Simulation summary

Within transition-state theory on optB88-vdW//r2SCAN+rVV10 (no better than guessing on published processes), the initial uptake of tetrakis(dimethylamido)molybdenum after the inhibitor aniline (100 Pa; a layer with a one-molecule gap in each cell wherever it stays) on bare TiN(100) versus amorphous SiO2 with 4.1 OH per nm² (precursor at 10 Pa) (remark: r2SCAN+rVV10 missed its lab check on sticking probabilities; first steps on ideal surfaces, not a film's selectivity; one patch of a glass that a learned potential made; the slab has a lower form; this approach missed its lab check on selectivity; uptake on SiO2 may be too high; uptake on TiN(100) is rough) is found to have a lg of the uptake rate on TiN(100) relative to that on SiO2, at 150 °C of -19.9, a lg of the uptake rate on TiN(100) relative to that on SiO2, at 250 °C of -18.1 and a lg of the uptake rate on TiN(100) relative to that on SiO2, at 350 °C of -16.9.